First-principles data

entrance-channel complex of the gas-phase WO2Cl2 + AlI3 → WO2ClI + AlClI2 exchange reaction, spin singlet
functional: r2SCAN-D4//ωB97X-D3(BJ)
remark: not checked against measurements
298 K enthalpy referenced to the isolated reactants: -99.4 kJ/mol

the reactant complex of the gas-phase insertion IrCl(CO)3 + SiH2 → Ir(SiH2Cl)(CO)3, singlet
functional: PW6B95-D3(BJ)//ωB97X-D3(BJ)
remark: not checked against measurements
298 K enthalpy referenced to the isolated reactants: -155.9 kJ/mol

exit-channel complex of the gas-phase B(CH3)3 + AlCl3 → BCl(CH3)2 + Al(CH3)Cl2 ligand exchange, spin singlet
functional: r2SCAN-D4//ωB97X-D3(BJ)
remark: not checked against measurements
298 K enthalpy referenced to the isolated reactants: -2.5 kJ/mol

reactant complex of the gas-phase oxidative addition Ru(chd)(CO)2 + NH3 → RuH(NH2)(chd)(CO)2, singlet; chd: 1,3-cyclohexadiene
functional: PBE0-D3(BJ)//ωB97X-D3(BJ)
remark: not checked against measurements
298 K enthalpy referenced to the isolated reactants: -96.1 kJ/mol

reactant complex of the gas-phase reaction Hf(CH3O)3Cp + HOSiH2OSiH2OH → Hf(OSiH2OSiH2OH)(CH3O)2Cp + CH3OH, singlet; path: direct proton transfer from the second OH; second reactant: a molecular model of a pair of neighbouring silanols; surface modeled: silica
functional: r2SCAN-D4//ωB97X-D3(BJ)
remark: not checked against measurements
298 K enthalpy referenced to the isolated reactants: -68.3 kJ/mol

pre-reactive complex for the protonolysis reaction NbBr5 + HCOOH → Nb(HCOO)Br4 + HBr in the gas phase, spin singlet
functional: PW6B95-D3(BJ)//ωB97X-D3(BJ)
remark: not checked against measurements
298 K enthalpy referenced to the isolated reactants: -69.6 kJ/mol

product complex of the gas-phase reaction Al(CH3CH(CH3)O)(CH3)2 + Si(OH)2(OSiH3)2 → Al(OSi(OH)(OSiH3)2)(CH3)2 + CH3CH(CH3)OH, singlet; second reactant: a molecular model of a geminal silanol; surface modeled: silica
functional: r2SCAN-D4//ωB97X-D3(BJ)
remark: not checked against measurements
298 K enthalpy referenced to the isolated reactants: -155.3 kJ/mol

the product complex of the gas-phase ligand exchange Al(C2H5)3 + Si2H6 → AlH(C2H5)2 + CH3CH2SiH2SiH3, singlet
functional: PW6B95-D3(BJ)//ωB97X-D3(BJ)
remark: not checked against measurements
298 K enthalpy referenced to the isolated reactants: -38.4 kJ/mol